Computed values

SrPbTi2O6 (P4/mmm) (-2% biaxial strain in the (001) plane) was studied in r²SCAN, where its strain perpendicular to the (001) plane equals 1.525 %. Within PBEsol, Li2NbBiO6 (R3) is found to have a Voigt–Reuss–Hill shear modulus of 28.84 GPa, a Young's modulus (Voigt–Reuss–Hill average) of 76.09 GPa, a c11 of 162.9 GPa, a c12 of 83.23 GPa and a c13 of 19.18 GPa. Within revPBE, t-hafnium oxide (remark: doubtful) is found to have a hole effective mass mh* harmonically averaged over directions of 1.267 m_e. Within r²SCAN+rVV10, NbCo2Pt (P4/mmm) is found to have an enthalpy of formation of -0.28 eV per atom. SnGeSiN4 (Pm) (-1% biaxial strain in the (100) plane) was studied in PBE, where its theoretical lowest direct band-gap energy E_dir equals 1.462 eV. Within RPBE, NbIr3 (Pm-3m) is found to have a density of electronic states g(E) within roughly 0.2 eV on either side of the Fermi level of 0.403 states/eV per atom and a ⟨vF⟩ of 5.856 10⁵ m/s. ScVAs2I2 (Cm) was studied in PBE+D3(BJ), where its density of electronic states g(E) within roughly 0.2 eV on either side of the Fermi level equals 0.316 states/eV per atom, its spin polarization ratio near the Fermi energy equals 54.42 % and its max. atomic spin moment ms equals 1.527 Bohr magnetons. Within HSE03, SnSiO4 (P2) is found to have a theoretical electronic band gap of 4.12 eV. Within PBE, TaNbC2 (C2/m) is found to have a theoretical density of 10.99 g cm⁻³, an average nearest-neighbor distance of 2.234 Å, a unit-cell edge length a of 10.51 Å, a lattice constant b of 3.168 Å, a lattice parameter c of 5.491 Å and an angle β between the conventional lattice vectors a and c of 100.0 degrees. SnGe (I-4m2) was studied in PBEsol+SOC, where its enthalpy of formation equals 0.11 eV per atom. magnesium metastannate (R32) was studied in LDA, where its volume per atom equals 11.0 Å3/atom. Within PBEsol, FeCoPd2 (Cmmm) is found to have a net magnetic moment μ of 1.43 μ_B/atom. TaRuNiCo (Pmmm) was studied in PET-OMat-S (machine-learned potential), where its lowest q = 0 optical phonon frequency ν_opt (minus sign if imaginary) equals 138.8 1/cm. Within PBEsol, SnWSe5 (I4mm) is found to have a theoretical density of 3.674 g cm⁻³, an average nearest-neighbor distance of 2.451 Å, a unit-cell edge length a of 6.288 Å, a lattice parameter c of 15.94 Å and an average distance from the Se site to its 2 nearest neighbors of 2.661 Å. Within MACE-MPA-0 (machine-learned potential), beta-silicon nitride (P63/m) (-1.6% (0001) biaxial strain) is found to have an E(ε) − E(0) of 9.125 meV per atom and an average in-plane normal stress (+ tensile, − compressive) of -8.746 GPa. A sheet of As4Se3S3 (+1% uniaxial strain along a shortest lattice vector) was studied in PBEsol (remark: doubtful), where its ionisation energy equals 5.39 eV.